Simulation summary

Task: estimate the HSE06 on r2SCAN geometries result for an O atom (bonded to 3 Ga; to 3 Ga and 1 Zn without the defect; 2.21 Å from the defect) at an O vacancy (charge +2; the missing O was bonded to 3 In and 1 Ga; nearest metals In at 2.4 Å, In at 2.4 Å, In at 2.5 Å, Ga at 2.6 Å and Ga at 2.6 Å) in amorphous oxide with a metal composition of In:Ga:Zn = 2:3:1 (remark: such values missed their lab check; a learned potential made the glass; includes a lasting rearrangement of the glass).
Answer: ¹⁷O quadrupole coupling constant (C_Q) 5.58 MHz

Task: estimate the LAK on r2SCAN geometries result for an O atom (bonded to 4 Zn; 3.07 Å from the defect) at interstitial H (charge +1; as a hydroxyl; nearest metals Zn at 2.4 Å, Zn at 2.4 Å, Zn at 2.5 Å, Zn at 2.6 Å and Zn at 2.8 Å) in amorphous Ga-Zn-O with Ga:Zn = 1:5 (remark: such values missed their lab check; a learned potential made the glass; includes a lasting rearrangement of the glass).
Answer: ¹⁷O quadrupole coupling constant (C_Q) 3.50 MHz

Task: estimate the LAK on r2SCAN geometries result for an O atom (bonded to 2 In and 2 Zn; 3.93 Å from the defect) at an O vacancy holding one H (charge +1; as H on metal; the missing O was bonded to 2 In and 2 Zn; nearest metals Zn at 1.7 Å, Zn at 1.8 Å, In at 2.5 Å, In at 2.7 Å and Zn at 3.6 Å) in amorphous oxide with a metal composition of In:Ga:Zn = 3:1:1 (remark: such values missed their lab check; a learned potential made the glass).
Answer: ¹⁷O quadrupole coupling constant (C_Q) 2.61 MHz

Task: estimate the HSE06 on r2SCAN geometries result for an O atom (bonded to 1 In and 1 Ga; to 1 In and 2 Ga without the defect; 1.40 Å from the defect) at an O vacancy with two H 2.1 and 4.1 Å away (charge +2; as one H on metal and a hydroxyl; the missing O was bonded to 1 In and 2 Ga; the metals nearest to the vacant site are Ga at 2.4 Å, In at 2.5 Å, Ga at 2.6 Å, In at 3.2 Å and In at 3.3 Å) in amorphous In-Ga-Zn oxide (In:Ga:Zn = 3:2:1) (remark: such values missed their lab check; a learned potential made the glass).
Answer: ¹⁷O quadrupole coupling constant (C_Q) -5.18 MHz

Task: estimate the r2SCAN with semicore states result for an O atom (bonded to 3 In and 1 Zn at 1.99 to 2.34 Å) in amorphous In-Zn-O with In:Zn = 1:1 (melt-quench model no. 5, without defects) (remark: such values missed their lab check; a learned potential made the glass).
Answer: ¹⁷O quadrupole coupling constant (C_Q) -2.52 MHz

Task: estimate the LAK on r2SCAN geometries result for an O atom (bonded to 2 In and 2 Ga at 1.86 to 2.19 Å) in amorphous In-Ga-O with In:Ga = 1:2 (melt-quench model no. 7, without defects) (remark: such values missed their lab check; a learned potential made the glass).
Answer: ¹⁷O quadrupole coupling constant (C_Q) -1.42 MHz

Q: What does LAK on r2SCAN geometries give for an O atom (bonded to 3 Ga; 2.71 Å from the defect) at an O vacancy with one H 3.0 Å away (charge -1; as H on metal; the missing O was bonded to 3 Ga; the metals nearest to the vacant site are Ga at 1.0 Å, Ga at 1.8 Å, Ga at 2.5 Å, Ga at 3.0 Å and Ga at 3.2 Å) in Ga2O3 (amorphous) (remark: such values missed their lab check; a learned potential made the glass; metals trap two of the electrons; includes a lasting rearrangement of the glass)?
A: The ¹⁷O quadrupole coupling constant (C_Q) is 5.49 MHz.

Q: What does LAK on r2SCAN geometries give for an O atom (bonded to 2 In and 1 Zn; to 3 In and 1 Zn without the defect; 2.49 Å from the defect) at an O vacancy (charge +2; the missing O was bonded to 1 In, 2 Ga and 1 Zn; nearest metals In at 2.2 Å, Ga at 2.3 Å, Ga at 2.3 Å, Zn at 2.4 Å and Ga at 3.2 Å) in amorphous oxide with a metal composition of In:Ga:Zn = 1:2:1 (remark: such values missed their lab check; a learned potential made the glass; includes a lasting rearrangement of the glass)?
A: The ¹⁷O quadrupole coupling constant (C_Q) is 3.88 MHz.

Q: What does HSE06 on r2SCAN geometries give for an O atom (bonded to 1 In and 2 Ga; 3.19 Å from the defect) at an O vacancy holding two H (charge +2; as one H on metal and a hydroxyl; the missing O was bonded to 3 Ga; nearest metals Ga at 1.9 Å, Ga at 2.0 Å, Ga at 2.4 Å, In at 3.3 Å and Ga at 3.3 Å) in amorphous In-Ga-O with In:Ga = 1:1 (remark: such values missed their lab check; a learned potential made the glass)?
A: The ¹⁷O quadrupole coupling constant (C_Q) is 3.96 MHz.

Q: What does LAK on r2SCAN geometries give for an O atom (bonded to 2 Ga and 1 Zn at 1.83 to 1.98 Å) (the lower in coupling of 2 such) in amorphous Ga-Zn-O with Ga:Zn = 1:1 (melt-quench model no. 6, without defects) (remark: such values missed their lab check; a learned potential made the glass)?
A: The ¹⁷O quadrupole coupling constant (C_Q) is 4.45 MHz.

Task: estimate the LAK on r2SCAN geometries result for an O atom (bonded to 1 In and 3 Zn; 3.00 Å from the defect) at an O vacancy (charge +2; the missing O was bonded to 2 In and 2 Zn; nearest metals Zn at 2.2 Å, Zn at 2.7 Å, In at 2.8 Å, In at 3.0 Å and Zn at 3.1 Å) in amorphous In-Zn-O with In:Zn = 1:2 (remark: such values missed their lab check; a learned potential made the glass).
Answer: ¹⁷O quadrupole coupling constant (C_Q) -3.29 MHz

Q: What does r2SCAN with semicore states give for an O atom (bonded to 1 In, 2 Ga and 1 Zn at 1.93 to 2.18 Å) in amorphous oxide with a metal composition of In:Ga:Zn = 2:1:3 (melt-quench model no. 4, without defects) (remark: such values missed their lab check; a learned potential made the glass)?
A: The ¹⁷O quadrupole coupling constant (C_Q) is -2.19 MHz.

Q: What does HSE06 on r2SCAN geometries give for an O atom (bonded to 2 In and 2 Zn; 2.61 Å from the defect) at an O vacancy holding one H (charge -1; as H on metal; the missing O was bonded to 1 In and 3 Zn; nearest metals Zn at 1.3 Å, In at 2.0 Å, Zn at 2.1 Å, Zn at 2.3 Å and Zn at 3.1 Å) in amorphous In-Zn-O with In:Zn = 1:3 (remark: such values missed their lab check; a learned potential made the glass; it may ionize in a larger cell; metals trap two of the electrons, and in HSE06 such forms are almost never as stable as charge +1)?
A: The ¹⁷O quadrupole coupling constant (C_Q) is -2.63 MHz.

Task: estimate the HSE06 on r2SCAN geometries result for an O atom (bonded to 3 In and 1 Zn; 2.67 Å from the defect) at an O vacancy with one H 2.5 Å away (charge -1; as H on metal; the missing O was bonded to 4 In; the metals nearest to the vacant site are In at 1.6 Å, In at 1.9 Å, In at 2.4 Å, In at 2.6 Å and Zn at 3.6 Å) in amorphous In-Zn-O with In:Zn = 2:1 (remark: such values missed their lab check; a learned potential made the glass; it may ionize in a larger cell; metals trap two of the electrons, and in HSE06 such forms are almost never as stable as charge +1; the sign means little, as η is near 1).
Answer: ¹⁷O quadrupole coupling constant (C_Q) 1.79 MHz

Task: estimate the LAK on r2SCAN geometries result for an O atom (bonded to 2 Ga and 1 Zn; 3.78 Å from the defect) at interstitial H (charge +1; as a hydroxyl; nearest metals Zn at 2.3 Å, Zn at 2.4 Å, Ga at 2.5 Å, Zn at 2.6 Å and Ga at 2.7 Å) in amorphous oxide with a metal composition of In:Ga:Zn = 1:3:6 (remark: such values missed their lab check; a learned potential made the glass).
Answer: ¹⁷O quadrupole coupling constant (C_Q) 5.03 MHz

Task: estimate the HSE06 on r2SCAN geometries result for an O atom (bonded to 3 Ga; 2.00 Å from the defect) at an O vacancy holding one H (charge -1; as H on metal; the missing O was bonded to 3 Ga; nearest metals Ga at 1.5 Å, Ga at 2.1 Å, Ga at 2.4 Å, Ga at 3.7 Å and Ga at 3.8 Å) in amorphous oxide with a metal composition of In:Ga:Zn = 1:4:1 (remark: such values missed their lab check; a learned potential made the glass; metals trap two of the electrons, and in HSE06 such forms are almost never as stable as charge +1).
Answer: ¹⁷O quadrupole coupling constant (C_Q) 6.01 MHz